Calculated properties

compound, space group, system, theory, remark, result
monoclinic HfO2(001) hydroxylated to 7.6 bridged OH groups/nm², -, "F atom (bonded to Hf of the surface) of reacted F2 (split into 2 × F (on Hf)), adsorbed at an areal density of 0.95/nm²", r2SCAN+rVV10, other products may be lower, F(adsorbate)-Hf(surface) bond distance 1.96 Å; z − z(top heavy atom of the adsorbate-free surface) 0.8 Å
indium interstitial near the heterointerface of an amorphous HfO2 film on amorphous InGaZn4O7, -, "1.6 Å into the amorphous InGaZn4O7 from interface 1, bonded to 5 O at charge +3", DFT (r2SCAN), one site in one model; shallow levels aren't counted; includes a wider rearrangement of the stack, thermodynamically stable charge state for all Fermi levels in the gap of amorphous InGaZn4O7 3 e
(0001) surface of AlN with three fluorine atoms for every four outermost aluminum atoms, -, "surface N atom (bonded to Al, and to C of the adsorbate; 0.2 Å below the adsorbate-free surface's top heavy atom) beside reacted CF2 (split into C (on Al and N) and 2 × F (on Al)), adsorbed at an areal density of 1.00/nm²", HSE06 ΔSCF on r2SCAN+rVV10 geometries, "its lab check passed, but had no case like this; the slab has an unscreened polarization field; the slab's own field lowers the top's lines by roughly 0.55 eV against the substrate's; other products may be lower", "EB(N 1s) (adsorbate-free surface E_vac = 0, calibrated to one experimental line) 406.37 eV; N 1s binding energy shift relative to the substrate peak 2.89 eV"
a-GaZnO (Ga:Zn = 1:2), -, "Zn atom (neighbours O at 1.83, 1.88 and 1.94 Å; nearest metal Zn at 2.87 Å), quenched, defect-free, sample ID 4", r2SCAN ΔSCF, not checked against measurements; a learned potential made the glass, Zn 2p core-level shift (CLS) from the mean Zn binding energy in the pristine film 0.34 eV
a-GaZnO (Ga:Zn = 1:1), -, "O atom (bonded to 2 Ga and 1 Zn; 3.15 Å from the defect) at interstitial H (charge -1; as a hydroxyl; nearest metals Zn at 2.2 Å, Zn at 2.3 Å, Zn at 2.4 Å, Zn at 2.5 Å and Zn at 2.8 Å)", DFT (r2SCAN), "not checked against measurements; a learned potential made the glass; metals trap two of the electrons; includes a lasting rearrangement of the glass; without the cell's charged background, about 0.2 eV higher per unit of positive charge; with the core hole its sign may differ", "ΔEB(O 1s, initial state) with respect to the pristine-film O average 0.10 eV; initial-state O 1s core-level binding energy shift relative to the same atom in the defect-free structure 0.00 eV"
amorphous Ga-Zn oxide (Ga:Zn = 2:1), -, "O atom (bonded to 2 Ga and 1 Zn; 3.56 Å from the defect) at interstitial H (charge -1; as H on metal; nearest metals Ga at 1.6 Å, Ga at 2.7 Å, Zn at 2.8 Å, Zn at 3.0 Å and Ga at 3.0 Å)", DFT (r2SCAN), such values missed their lab check; a learned potential made the glass; usually not the lowest form at this charge; includes a lasting rearrangement of the glass, electric quadrupole coupling constant C_Q of the O-17 nucleus 4.56 MHz; EFG asymmetry parameter η 0.47
a-InZnO (In:Zn = 2:1), -, "Zn atom (bonded to 5 O; 3.78 Å from the defect) at an O vacancy holding one H (charge -1; as H on metal; the missing O was bonded to 2 In and 2 Zn; nearest metals Zn at 2.1 Å, Zn at 2.2 Å, In at 2.5 Å, In at 2.5 Å and In at 3.2 Å)", HSE06 on r2SCAN geometries, "such values missed their lab check; a learned potential made the glass; the structure isn't a minimum in HSE06; it may ionize in a larger cell; metals trap two of the electrons, and in HSE06 such forms are almost never as stable as charge +1; includes a lasting rearrangement of the glass", ⁶⁷Zn quadrupole coupling constant (C_Q) 16.8 MHz
diamond cubic silicon, Fd-3m, "substitutional Au dopant next to a substitutional Sn dopant, spin magnetic moments of 1 and 0 μB in charge states 0 and -1, respectively", DFT (r2SCAN), such values missed their lab check, "Franck–Condon energy EFC in final charge state 0, from the ground-state geometry of initial charge state -1 0.09 eV; Huang–Rhys factor for lattice relaxation after the charge-state change -1 → 0, evaluated in charge state 0 6.7; ħΩ (charge 0, 0/-1 configuration coordinate) 14 meV; Franck–Condon energy EFC in final charge state -1, from the ground-state geometry of initial charge state 0 0.11 eV; Huang–Rhys factor for lattice relaxation after the charge-state change 0 → -1, evaluated in charge state -1 8.0; ħΩ (charge -1, 0/-1 configuration coordinate) 13 meV"
a-InGaO (In:Ga = 1:2), -, "In atom (bonded to 5 O at 2.10 to 2.26 Å), quenched, defect-free, sample ID 6", r2SCAN with semicore states, "such values missed their lab check, which had only other elements; a learned potential made the glass; the sign means little, as η is near 1", ¹¹⁵In nuclear quadrupole coupling constant (C_Q) -240 MHz
a-InZnO (In:Zn = 5:1), -, "O atom (neighbours Zn at 1.95 Å (which has 4 O), In at 2.06 Å (5 O), In at 2.13 Å (6 O)), quenched sample no. 2, free of defects, convolved with a 1 eV broadening function, energies calibrated on the observed peak of ZnO", r2SCAN with a full core hole, not checked against measurements; a learned potential made the glass, "O K-edge XAS peak cross-section (1st of 4 peaks) 0.76 Mb; σ_abs at O K-edge peak 2 of 4 0.72 Mb; σ_peak (O K-edge XAS, peak 3 of 4) 0.79 Mb; photoabsorption cross-section σ at O K-edge peak 4 of 4 0.45 Mb"
La2Hf2O7 glass, -, "reaction La-O + HF → La-F + H-O of one molecule with one La-O bond, attack at La in 9-fold O coordination, breaking a typical 2.58 Å bond to O, which has 2 Hf and 2 La nearest neighbors and bond angles of 92°, 98° and 140° with that bond", PBE0-D3(BJ) on r2SCAN+rVV10 geometries, a learned potential made the glass; the molecule falls apart with no barrier; the attacked bond doesn't fully break, calculated zone-centre energy gap of the cell at the product geometry 5.89 eV
cleavage of the Si–Ge bond by aqueous OH⁻ in the SiF3-Ge(SiH3)3 cluster model of SiGe, -, "plus 3 explicit H2O, etchant conc. 1 M, proceeding associatively", LC-ωPBE-D3(BJ)/SMD//B3LYP-D4, this method missed its lab check, "relative free energy ΔG of the adduct IM1 at 25 °C (separated reactants taken as zero) -71.8 kJ/mol; ΔG‡(TS2) with respect to the separated reactants for Si–Ge bond scission at 25 °C -25.7 kJ/mol; relative Gibbs energy ΔG of INT2 (bond cleaved, incoming group bound to the central atom, 25 °C, separated reactants as zero) -39.3 kJ/mol; ΔG(isolated reactants → TS3) at 25 °C with the Si-O bond forming in TS3 -28.7 kJ/mol; Gibbs free energy of intermediate 3 (bond cleaved, new group on the central atom) relative to the separated reactants at 25 °C -43.6 kJ/mol; Int4 free energy relative to the separate reactants at 25 °C (bond broken, new group on the centre) -40.4 kJ/mol"
a-InZnO (In:Zn = 1:2), -, "O atom (bonded to 4 Zn; 3.12 Å from the defect) at an O vacancy (charge 0; the missing O was bonded to 1 In and 2 Zn; nearest metals Zn at 1.6 Å, Zn at 1.6 Å, In at 1.9 Å, Zn at 3.3 Å and Zn at 3.4 Å)", LAK on r2SCAN geometries, such values missed their lab check; a learned potential made the glass, electric quadrupole coupling constant C_Q of the O-17 nucleus -3.23 MHz
zinc-blende InP, F-43m, "P on In's site, charge +1, spin 1/2, about C3v symmetry, nucleus: In with 4 P at 2.54 to 2.65 Å, 4.8 Å from the atom with the most spin, mean of 6 alike", DD-PBE0 on HSE06 geometries, its structure isn't quite that of the measured centre, site spin magnetisation (Voronoi-cell integration) 0.001 electrons
"short-circuited Ir/o-Hf0.5Zr0.5O2/Ir heterostructure (polar Pca2_1 phase, all layers (111)-oriented)", -, "6 cation planes thick, ordered alloy, fcc Ir strained to fit the film, abrupt single-domain model, polarization counted from cubic fluorite, with 1/2 O removed and 1/2 F added for each outermost cation at its top interface, at the bottom electrode", RPBE on r2SCAN+rVV10 geometries, the same calculation in r2SCAN+rVV10 missed its lab check; includes any change in the interface's bonding, ferroelectric modulation of the electron barrier height (polarisation away from minus towards the electrode) -0.17 eV
uncovered (0001) face of ruthenium, -, "band of the C-C stretch of CH bonded to two C and Ru (mixed with the bend of CH bonded to two C and Ru; the higher in wavenumber of 2 such; one mode per cell) at the reacting site before the step C5H5* + H* → CpH (earlier: CpH dissociates at a bond to H), supercell cross-section 1.0 nm²", rev-vdW-DF2, -, mean internuclear distance r of the bonds taking part in the stretch 1.457 Å
bare Ag(111), -, "ordered monolayer of the phosphonic acid C6H7O3P (R-PO(OH)2 → RPO3H* + ½ H2, R = phenyl)", optB88-vdW on rev-vdW-DF2 geometries, "not checked against measurements; a small difference, which magnifies errors", ΔE_rxn per additional molecule for a coverage change from 3.47 to 3.97 nm⁻² (exothermic if negative) -2.6 eV; ΔE_rxn per additional molecule for a coverage change from 3.97 to 4.63 nm⁻² (exothermic if negative) -2.1 eV
"fluorinated monoclinic ZrO2(-111), with 18.0 F per nm²", -, "reaction Zr* + 4 F* + 2 N2H4(g) → Zr vacancy + ZrF4(N2H4)2(g) at a top Zr atom (originally bonded to 6 F; already out on the surface, 6.4 Å from its lattice site), in a rebuilt form of the surface, 1.33 nm² cell", r2SCAN+rVV10, "not checked against measurements; the surface has many rebuilt forms, and lower ones may exist; the surface is metastable, as it has a lower form", "overall reaction energy, normalized per atom removed 0.28 eV"
zinc-blende aluminum arsenide, F-43m, "Te-for-As substitution next to H in an interstitial position, charge 0, C3v symmetry, atom: the defect's H, with 1 Al as neighbours", DFT (r2SCAN), -, largest wavenumber from the one-atom partial Hessian (rest of the lattice frozen) 1538 cm-1; single-atom vibrational frequency along the axis of intermediate stiffness with all other atoms frozen 727 cm-1; Einstein-oscillator wavenumber ν̃_E for one atom vibrating along its axis of smallest force constant in an otherwise rigid lattice 726 cm-1
ZB gallium arsenide, -, "Os-for-Ga substitution, spin magnetic moments of 0 and 1 μB in charge states +1 and 0, respectively", HISS + one-dimensional multiphonon theory with HSE06 coupling, "other routes probably dominate; such values missed their lab check badly, and real capture can be far faster", "hole capture cross-section σp at 300 K via direct multiphonon emission, defect charge q = 0 before capture 1.6e-22 cm²"
Au atom dissolved interstitially in amorphous HfO2, -, "charge -1, Fermi level at the gap centre, ⟨lowest-energy site⟩ averaged over the simulation cells", DD-PBE0 on r2SCAN geometries, not checked against measurements; a learned potential made the glass; the glass settled further in some cells, solution energy referenced to the isolated Au atom 0.20 eV
gaseous C2HF3, -, name: trifluoroethylene, binary-encounter-Bethe (BEB) theory on G0W0 levels//ωB97X-D3(BJ), this method missed its lab check, maximum total EI cross section 7.13 Å²
cubic aluminum antimonide, F-43m, "Mo-for-Al substitution, charge state +1, 2 unpaired electrons, free-carrier scattering neglected, defect concentration 1 × 10²⁰ cm⁻³", PBEsol (partly with r2SCAN force constants) + T-matrix and Boltzmann transport, the same calculation in r2SCAN missed its lab check on dopants that give free carriers; the defect's scattering is probably a little low; leaves out scattering by the defect's spin or reorientation, phononic thermal conductivity kph at 200 K 30.0 W/mK; phononic thermal conductivity kph at 400 K 16.9 W/mK; phononic thermal conductivity kph at 600 K 11.7 W/mK
amorphous Ga-Zn oxide (Ga:Zn = 5:1), -, "Ga atom (bonded to 4 O at 1.82 to 1.87 Å) (the higher in coupling of 2 such), defect-free, quenched sample 8", r2SCAN with semicore states, such values missed their lab check; a learned potential made the glass, ⁷¹Ga NMR quadrupolar coupling parameter C_Q 12.1 MHz